- (2×1)-reconstructed Si(100) surface with each dimer atom capped by a single F, etch step (*Si)2(*SiF)Si• + HCl(g) → (*Si)2(*SiF)SiCl + H(g) (the dangling bond taking Cl from HCl), 1.18 nm² cell: HSE06-D3(BJ)//r2SCAN+rVV10 (remark: its k-points omit Γ, so the gap may be too wide) calculated thin-slab energy gap before the reaction step, taking surface states into account 1.44 eV, slab valence band maximum (VBM) including surface states, relative to vacuum, before reaction -6.73 eV, slab LUMO energy vs. vacuum before the reaction step -5.29 eV, calculated electronic band gap of the thin slab in the transition structure, with surface states included 1.65 eV, calculated thin-slab band gap including surface states after the reaction step and removal of any gaseous product 1.89 eV, highest occupied eigenvalue of the reacted slab, referenced to the vacuum level, with no gas-phase products present -7.04 eV
- the gas-phase reaction ZrCl3(NHtBu) → ZrCl3 + NHtBu: PBE0-D3(BJ) (remark: not checked against measurements) bond dissociation energy at 298 K (as an enthalpy) 395.7 kJ mol⁻¹, ΔrS(298 K, 1 bar) 186 J/(mol K)